{"compound": "monolayer GaS supported on a monolayer of polar α-phase In₂Se₃", "system": "2×2 on √3×√3 cells, rotated by 30°, the polar layer strained to fit, the polar layer's dipole away from GaS, which lies on its sixfold side", "method": "optB86b-vdW", "remark": "not checked against measurements", "valence band edge of GaS relative to the vacuum below the polar layer [eV]": -5.261}